WMoSe2Te2 (space group P-6m2) by PBE+D3(BJ) → calculated band gap 0.5 eV